DFT results

* Li3Zn2SbO6(0 1 0) slab (C2/m, no. 12), 13.4 Å film: PBEsol (remark: doubtful: it includes the strain energy of another functional's geometry) surface energy 1.26 J m-2
* Hg2ZnTe3 (Imm2), (010) surface, 6.7 Å film: PET-OMat-S (machine-learned potential) surface energy 0.13 J m-2
* IrPt(0 1 0) slab (Pmmn, no. 59), 7.7 Å film: PBE (remark: doubtful: it includes the strain energy of another functional's geometry) surface energy 2.30 J m-2
* indium oxide(1 0 0) slab (C2/m, no. 12), 19.3 Å film: PBE surface energy 0.50 J m-2
* Ba2TiNbS6 (P-3m1), (10-10) surface, 11.5 Å film: MACE-MPA-0 (machine-learned potential) surface energy 0.25 J m-2
* titanium monosilicide(0 1 0) slab (Cmmm, no. 65), 12.5 Å film: PET-OMat-S (machine-learned potential) surface energy 1.03 J m-2
* lithium calcium silicate(1 0 0) slab (I-42m, no. 121), 5.0 Å film: r2SCAN surface energy 1.10 J m-2
* MgZnSe2(11-20) slab (P3m1, no. 156), 10.4 Å film: PBE surface energy 0.32 J m-2
* niobium(1 1 0) slab, 11.5 Å film: optB86b-vdW surface energy 2.42 J m-2 [experiment: Nb (Im-3m): mean surface energy 2.21 J/m² (at melting point, in vacuum, zero creep)]
* CoIrSi4(1 0 1) slab (P4/mmm, no. 123), 9.6 Å film: PET-OMat-S (machine-learned potential) surface energy 1.09 J m-2
* MgCdZn2O4(0 1 0) slab (Amm2, no. 38), 12.0 Å film: MACE-MPA-0 (machine-learned potential) surface energy 2.00 J m-2
* In2Hf2O7(0 1 0) slab (C2/m, no. 12), 4.5 Å film: SevenNet-l3i5 (machine-learned potential) surface energy 0.92 J m-2
* delafossite AgInO2 (R-3m), (10-10) surface, 4.8 Å film: SevenNet-l3i5 (machine-learned potential) surface energy 1.19 J m-2
* Pt3Hg (Pm-3m), (111) surface, 9.3 Å film: PET-MAD-S 1.6 (machine-learned potential) surface energy 1.15 J m-2
* Ga2AlN3(11-20) slab (P3m1, no. 156), 4.7 Å film: SevenNet-l3i5+D3(BJ) (machine-learned potential) surface energy 2.29 J m-2
* hcp Pt (P63/mmc), (11-20) surface, 9.7 Å film: MEAM (force field) surface energy 2.04 J m-2 [experiment: Pt (Fm-3m): mean surface energy 2.28 J/m² (solid at melting point)]